Crystal & Symmetry & Method & Pd-4d N(E$_F$) per eV per Pd atom & Al-3p N(E$_F$) per eV per Al atom & Te-5s N(E$_F$) per eV per Te atom & Te-5p N(E$_F$) per eV per Te atom \\
\hline
Al$_2$Pd$_8$Te & C2/m, No. 12 & DFT-r2SCAN & 0.31 & 0.38 & 0.085 & 0.56 \\